GaCdInO4 (R3m) was studied in B3LYP, where its calculated Eg^dir equals 2.571 eV.